Simulation summary

rhombohedral KLi2P [R3m, No. 160] was studied in PET-OMat-S (machine-learned potential), where its second-order elastic constant C44 equals 2.68 GPa and its VRH Poisson's ratio equals 0.243.
SnGe7Pb4 [P3m1] was studied in PET-MAD-S 1.6 (machine-learned potential), where its second-order elastic constant C44 equals 18.66 GPa, its VRH Poisson's ratio equals 0.305, its aggregate compressional wave velocity VP equals 3.364 km s⁻¹, its polycrystalline shear wave velocity equals 1.782 km s⁻¹ and its Debye temperature (elastic) equals 190.5 K.
hexagonal Ba3As2Bi [P-62m, No. 189] was studied in PBEsol, where its second-order elastic constant C44 equals 16.86 GPa, its VRH Poisson's ratio equals 0.312, its aggregate compressional wave velocity VP equals 3.057 km s⁻¹, its polycrystalline shear wave velocity equals 1.597 km s⁻¹ and its Debye temperature (elastic) equals 158.4 K.
Within PET-OMat-S (machine-learned potential), NbTi3CN3 [P3m1] is found to have a second-order elastic constant C44 of 80.80 GPa, a VRH Poisson's ratio of 0.270, an aggregate compressional wave velocity VP of 8.609 km s⁻¹, a polycrystalline shear wave velocity of 4.836 km s⁻¹ and a Debye temperature (elastic) of 734.3 K.
MoCo2Au2 [P-3m1] was studied in EAM (force field), where its second-order elastic constant C44 equals 35.46 GPa, its VRH Poisson's ratio equals 0.391, its aggregate compressional wave velocity VP equals 3.821 km s⁻¹, its polycrystalline shear wave velocity equals 1.614 km s⁻¹ and its Debye temperature (elastic) equals 221.9 K.
Zr2WV3 [R-3m] was studied in PET-OMat-S (machine-learned potential), where its second-order elastic constant C44 equals 18.83 GPa, its VRH Poisson's ratio equals 0.420, its aggregate compressional wave velocity VP equals 4.443 km s⁻¹, its polycrystalline shear wave velocity equals 1.652 km s⁻¹ and its Debye temperature (elastic) equals 216.6 K.
Within PET-MAD-S 1.6 (machine-learned potential), tetragonal La2SiO5 [I41/amd, No. 141] is found to have a second-order elastic constant C44 of 53.20 GPa, a VRH Poisson's ratio of 0.329, an aggregate compressional wave velocity VP of 6.326 km s⁻¹, a polycrystalline shear wave velocity of 3.195 km s⁻¹ and a Debye temperature (elastic) of 414.1 K.
Ba2ZnF6 [P-3m1] was studied in SevenNet-0+D3(BJ) (machine-learned potential), where its second-order elastic constant C44 equals 35.71 GPa, its VRH Poisson's ratio equals 0.318, its aggregate compressional wave velocity VP equals 4.496 km s⁻¹, its polycrystalline shear wave velocity equals 2.323 km s⁻¹ and its Debye temperature (elastic) equals 314.1 K.